Simulation summary

DFT-PBEsol predicts that tetragonal HfNi<sub>4</sub>Zn<sub>2</sub>Ge (P4/mmm) has an average DOS within approximately ±0.2 eV of the Fermi level of 0.588 states/eV per atom.

DFT-r2SCAN gives hexagonal LaCdPb (P6<sub>3</sub>mc) an average DOS within approximately ±0.2 eV of the Fermi level of 0.634 states/eV per atom.

MS-B86bl predicts that cubic BaSrScTiO<sub>6</sub> (F-43m) has an average DOS within approximately ±0.2 eV of the Fermi level of 0.590 states/eV per atom.

DFT (LDA) gives tetragonal ordered MnS<sub>0.5</sub>Te<sub>0.5</sub> (I-42d) (remark: not the ground state) an average DOS within approximately ±0.2 eV of the Fermi level of 0.634 states/eV per atom, a spin polarisation of the electronic states near the Fermi level of -47.55 % and a largest local magnetic moment (spin contribution) of 4.116 Bohr magnetons.

DFT-r2SCAN gives orthorhombic FeSc<sub>2</sub>Si<sub>2</sub> (Immm) an average DOS within approximately ±0.2 eV of the Fermi level of 0.530 states/eV per atom, a Hill shear modulus of 90.38 GPa, an aggregate Young's modulus Y (VRH) of 221.6 GPa, a ν (Hill average) of 0.226, a longitudinal sound velocity v<sub>l</sub> (polycrystalline) of 7.780 km/s and a polycrystalline transverse sound velocity of 4.628 km/s.

DFT-PBEsol predicts that rhombohedral Al<sub>5</sub>N<sub>2</sub>P<sub>2</sub>Sb (R3m) (with the lattice vectors of Ga<sub>5</sub>N<sub>2</sub>P<sub>2</sub>Sb) (remark: doubtful) has an average DOS within approximately ±0.2 eV of the Fermi level of 0.228 states/eV per atom.

DFT-r2SCAN predicts that trigonal TlPtBiO<sub>6</sub> (P312) (biaxially strained by +0.8% in the (10-10) plane) has an average DOS within approximately ±0.2 eV of the Fermi level of 0.157 states/eV per atom, a strain energy per atom of 0.877 meV per atom and a mean in-plane stress (negative in compression) of 1.513 GPa.

DFT-r2SCAN gives trigonal InGa<sub>3</sub>NAs<sub>3</sub> (P3m1) an average DOS within approximately ±0.2 eV of the Fermi level of 0.098 states/eV per atom.